DFT results

At the DFT-r2SCAN level, ZnScO2 (R-3m) shows a net magnetic moment μ of 0.00 μ_B/atom.
According to r2SCAN+U, CuVO2 (C2/m) (remark: the magnetic order is undecided) has a net magnetic moment μ of 0.00 μ_B/atom.
At the r2SCAN+rVV10 level, Sc2SnO5 (Cc) shows a net magnetic moment μ of 0.00 μ_B/atom.
At the r2SCAN+rVV10 level, YMg3AsP2 (P63mc) shows a net magnetic moment μ of 0.00 μ_B/atom.
At the r2SCAN+U level, LaCuTc2O6 (P42/nmc) shows a net magnetic moment μ of 0.00 μ_B/atom.
At the r2SCAN+rVV10 level, Sn2GeO6 (P212121) shows a net magnetic moment μ of 0.00 μ_B/atom.
According to r2SCAN+rVV10, Al2ZrS5 (C2/c) has a net magnetic moment μ of 0.00 μ_B/atom.
At the r2SCAN+rVV10 level, InAlSe2S (P3m1) shows a net magnetic moment μ of 0.00 μ_B/atom.
According to DFT-r2SCAN, Fe5N (C2/c) has a net magnetic moment μ of 2.32 μ_B/atom.
At the DFT-PBEsol level, VCu (Pbcm) shows a net magnetic moment μ of 0.00 μ_B/atom.
At the DFT-r2SCAN level, NiTi2NbN5 (P-6m2) (remark: the magnetic order is undecided) shows a net magnetic moment μ of 0.00 μ_B/atom.
At the r2SCAN+rVV10 level, Bi (R-3c) shows a net magnetic moment μ of 0.00 μ_B/atom.